Simulation summary

amorphous Ga-Zn-O with Ga:Zn = 5:1, Ga atom (bonded to 4 O; 3.24 Å from the defect) at an O vacancy (charge 0; the missing O was bonded to 1 Ga and 2 Zn; nearest metals Ga at 1.5 Å, Zn at 1.6 Å, Zn at 2.5 Å, Ga at 3.2 Å and Ga at 3.5 Å) by LAK on r2SCAN geometries (remark: such values missed their lab check; a learned potential made the glass; the sign means little, as η is near 1) → ⁷¹Ga C_Q -20.1 MHz
the gas-phase dissociative ionization e⁻ + GaCl(NEt2) → GaCl + NEt2⁺ (rearranged) + 2 e⁻ by CCSD(T)//ωB97X-D3(BJ) (remark: not checked against measurements) → thermodynamic threshold (T = 0 K) 6.02 eV
SiO2(101) (α-cristobalite, 4.9 single silanols/nm²), band of the symmetric C-H stretch of CH3 bonded to N (6 modes per cell) at the reacting site after the step O-H* + Mo(NMe2)4 → O-Mo(NMe2)3* + HNMe2, 1.6 nm² cell by rev-vdW-DF2 (remark: such values missed their lab check in r2SCAN+rVV10; the product may have lower forms) → intensity-weighted band centre (harmonic) 2882 cm⁻¹
hydroxylated wurtzite ZnO(10-10), with 3.0 terminal OH, 3.0 bridging OH and 3.0 H2O per nm², reaction O-H* + WF6 → O-WF5* + HF (first ligand exchange), 1.34 nm² cell by RPBE//r2SCAN+rVV10 (remark: not checked against measurements) → overall reaction energy at the best site found, separated reactants to separated products -0.29 eV
amorphous Ga-Zn-O with Ga:Zn = 1:2, O atom (neighbours Zn at 1.97 Å (which has 4 O), Zn at 1.99 Å (4 O), Ga at 2.06 Å (5 O), Zn at 2.11 Å (5 O); 2.62 Å from the defect) at an O vacancy (charge +2; the missing O was bonded to 4 Zn; nearest metals Zn at 2.2 Å, Zn at 2.6 Å, Zn at 3.0 Å, Ga at 3.1 Å and Zn at 3.2 Å), 1 eV broadening, energy scale calibrated to ZnO's measured peak by LAK with a full core hole on r2SCAN geometries (remark: such values missed their lab check; a learned potential made the glass) → O K-edge absorption onset at a cross section of 0.25 Mb 531.81 eV, absorption-weighted mean photon energy ⟨E⟩ at the O K edge from 528 to 548 eV 538.38 eV, energy of the 1st of 3 peaks in the oxygen K-edge X-ray absorption spectrum 534.2 eV, energy position of oxygen K-edge XANES peak 2 of 3 538.4 eV, O K-edge XANES peak position (peak 3 of 3) 544.5 eV
platinum dialuminide [No. 225], free-standing 3.15 nm thick (100) film, 21 atomic layers, both faces Al-terminated, 300 K, current along [011] by r²SCAN (remark: not checked against measurements) → ballistic conductance normalised to width 30.8 G₀/nm, area-normalized ballistic conductance 0.759 ×10¹⁵ S/m², (G_bal/A)/(G_bal/A)_bulk 0.853, bulk-normalized conductivity (CRTA, same τ as bulk) 0.773
(0001)-oriented β-Si3N4 with 6.0 NH2 and 6.0 NH surface species per nm², band of the Si-N stretch of NH2 bonded to Si (mixed with the motion of the slab's own bonds; 6 modes per cell) at the reacting site before the step N-MoF5* + N2H4 → N-MoF4(NHNH2)* + HF (earlier: MoF6 binds at N-H and loses F as HF; one surface proton had also moved), 1.5 nm² cell by GGA-PBEsol (remark: not checked against measurements; less sure, as it couples to atoms that were held; rough, from few k-points) → infrared intensity per cell, sum of the two in-plane polarizations 710 km/mol
W_Ga-doped α-Ga2O3 (R-3c) at 6.25% Ga-site occupancy (2.6×10^21 cm^-3), periodic array of neutral dopants, at the undoped r2SCAN lattice, no spin-orbit coupling by TASK on r2SCAN geometries (remark: not checked against measurements; other states lie between the host-like edges) → theoretical doping-induced change in the separation of the host-like conduction and valence band edges 0.242 eV